Computed values

WC predicts that a (110)-oriented surface of MgNbPt2 intermetallic (space group P4/mmm) (10.1 Å thick) (remark: doubtful: it includes the strain energy of another functional's geometry) has a γ_surf of 2.11 J m⁻².

PBEsol predicts that Ba2PI(11-20) surface (space group R-3m) (9.4 Å thick) has a γ_surf of 0.54 J m⁻².

HSEsol+SOC predicts that a (11-20)-oriented surface of strontium nickel hydride SrNiH6 (space group R-3m) (7.0 Å thick) (remark: doubtful: it includes the strain energy of another functional's geometry) has a γ_surf of 0.67 J m⁻².

PBEsol predicts that a (010)-oriented surface of magnesium nickel phosphide MgNi5P2 (space group Immm) (9.6 Å thick) has a γ_surf of 1.91 J m⁻².

vdW-DF-C09 predicts that the (100) surface of K2RuCl4Br2 (space group I4/mmm) (10.4 Å film) (remark: doubtful: it includes the strain energy of another functional's geometry) has a γ_surf of 0.29 J m⁻².

PBEsol predicts that a (100)-oriented surface of Pd3Ni7 intermetallic (space group C2/m) (6.4 Å thick) has a γ_surf of 2.30 J m⁻².

HSE06 predicts that Pb4MgS4Se(100) surface (space group Imm2) (6.1 Å thick) (remark: doubtful: it includes the strain energy of another functional's geometry) has a γ_surf of 0.69 J m⁻².

PBEsol predicts that a (100)-oriented surface of barium lanthanum oxide Ba4LaO5 (space group I4) (12.8 Å thick) has a γ_surf of 0.61 J m⁻².

PBEsol predicts that a (101)-oriented surface of ZrRh5Al4 intermetallic (space group P4/mmm) (8.7 Å thick) has a γ_surf of 2.66 J m⁻².

HSE12 gives tetragonal rutile SnO2(101) surface (5.3 Å thick) (remark: doubtful: it includes the strain energy of another functional's geometry) a γ_surf of 1.58 J m⁻².

r2SCAN predicts that Fr2AsOF5(100) surface (space group I4mm) (6.4 Å thick) has a γ_surf of 0.15 J m⁻².

LDA predicts that HgRbF2Br(010) surface (space group P2_1/m) (4.8 Å thick) (remark: doubtful: it includes the strain energy of another functional's geometry) has a γ_surf of 0.20 J m⁻².

BEEF-vdW gives the (0001) surface of Fe3As (space group P63/mmc) (10.5 Å film) (remark: doubtful: it includes the strain energy of another functional's geometry) a γ_surf of 1.35 J m⁻².

PET-OMat-S (machine-learned potential) predicts that HgCd2SeTe2(010) surface (space group Cmc2_1) (11.7 Å thick) has a γ_surf of 0.14 J m⁻².

HSE06 predicts that a (11-20)-oriented surface of rubidium sodium iridium chloride Rb2NaIrCl6 (space group P-3m1) (10.5 Å thick) has a γ_surf of 0.15 J m⁻².

PBEsol predicts that the (010) surface of Ca2Fe2Ge2N (space group C2/m) (5.9 Å film) has a γ_surf of 1.67 J m⁻².

N12 predicts that a (010)-oriented surface of copper cadmium indium selenide Cu2CdIn2Se5 (space group Cm) (6.2 Å thick) (remark: doubtful: it includes the strain energy of another functional's geometry) has a γ_surf of 0.36 J m⁻².

r2SCAN gives a (110)-oriented surface of WCo3Al2 intermetallic (space group P4/mmm) (7.7 Å thick) a γ_surf of 2.81 J m⁻².

LDA predicts that a (001)-oriented surface of AgZn4 intermetallic (space group C2/m) (11.6 Å thick) (remark: doubtful: it includes the strain energy of another functional's geometry) has a γ_surf of 1.74 J m⁻².

r2SCAN gives a (11-20)-oriented surface of PdAuNiSn2 intermetallic (space group P3m1) (8.7 Å thick) a γ_surf of 0.87 J m⁻².

SCAN+rVV10 predicts that a (001)-oriented surface of potassium mercury chloride K2HgCl4 (space group C2/m) (20.6 Å thick) (remark: doubtful: it includes the strain energy of another functional's geometry) has a γ_surf of 0.17 J m⁻².

PBEsol gives AlNb4C2P(11-20) surface (space group P-6m2) (4.8 Å thick) a γ_surf of 2.71 J m⁻².

MACE-MPA-0 (machine-learned potential) gives a (11-20)-oriented surface of lead aluminum zirconium oxide PbAl2ZrO6 (space group P-3m1) (5.2 Å thick) a γ_surf of 0.44 J m⁻².

MACE-MPA-0 (machine-learned potential) predicts that a (10-10)-oriented surface of W5Mo3 intermetallic (space group R32) (10.2 Å thick) has a γ_surf of 3.16 J m⁻².

r2SCAN gives a (10-10)-oriented surface of cesium lead chloride Cs2PbCl6 (space group P-3m1) (6.3 Å thick) a γ_surf of 0.13 J m⁻².

SevenNet-l3i5 (machine-learned potential) gives Y4CSn2(100) surface (space group I4/mmm) (9.5 Å thick) a γ_surf of 0.84 J m⁻².

PBEsol gives a (11-20)-oriented surface of SrMgPd2 intermetallic (space group R-3m) (6.8 Å thick) a γ_surf of 0.99 J m⁻².

MACE-MPA-0 (machine-learned potential) gives a (010)-oriented surface of ScZr5Rh6 intermetallic (space group Cmmm) (6.9 Å thick) a γ_surf of 1.44 J m⁻².

r2SCAN gives the (11-20) surface of PtNi2Si4 (space group R-3m) (3.7 Å film) a γ_surf of 1.56 J m⁻².

PBEsol predicts that a (11-20)-oriented surface of Cu3Al intermetallic (space group P3m1) (4.0 Å thick) has a γ_surf of 1.66 J m⁻².

LDA predicts that a (010)-oriented surface of gallium aluminum nitride GaAlN2 (space group Pna2_1) (15.7 Å thick) (remark: doubtful: it includes the strain energy of another functional's geometry) has a γ_surf of 2.37 J m⁻².

PET-OMat-S (machine-learned potential) gives a (010)-oriented surface of MoCr intermetallic (space group Cmmm) (12.8 Å thick) a γ_surf of 2.70 J m⁻².